Formula  Symmetry  Theory  Volume in the random-phase approximation [A^3/atom]
InBeCuS3  Cc  the RPA on the volume (on PBEsol's orbitals)  18.49